Calculated properties

orthorhombic Pd-Ag-Hg compound Pd4AgHg2 [Immm]
functional: SevenNet-l3i5 (machine-learned potential)
polycrystalline transverse sound velocity: 1.597 km s⁻¹
θD^el: 207.6 K

monoclinic strontium ruthenium oxide (Sr2Ru3O8) [C2/m], (110) surface plane, 10.8 Å film
functional: HSE06
net magnetic moment μ: 0.31 Bohr magnetons per atom

tetragonal BrCl4ITeTl2 [I4]
functional: HSE06
computed E_gap: 2.87 eV

In3Al5PAs7 [Pm], neutral As-on-In antisite (site 2 of 3), 32-atom cell
functional: LDA
computed energy of the lowest unoccupied state relative to the highest occupied state: 0.131 eV

trigonal calcium cadmium oxide (Ca2CdO3) [P-3m1], (10-10) surface plane, 11.7 Å film
functional: rSCAN
remark: doubtful: it includes the strain energy of another functional's geometry
surface energy: 1.99 J/m^2

trigonal Cl2O6P2Te [P-3]
functional: HSE06+D3
computed E_gap: 4.95 eV

monoclinic Sc-Pd-Cu compound Sc8PdCu2 [C2/m], neutral Cu_Sc (site 1 of 4), 33-atom cell
functional: HISS
density of electronic states g(E) within roughly 0.4 eV on either side of the Fermi level: 0.505 states/eV per atom

tetragonal Nb-Cr-Pt compound Nb2CrPt9 [P4/mmm]
functional: r2SCAN
density of electronic states g(E) within roughly 0.4 eV on either side of the Fermi level: 0.508 states/eV per atom
spin polarization around the Fermi energy: 31.57 %
largest local spin magnetic moment μ_spin: 3.667 Bohr magnetons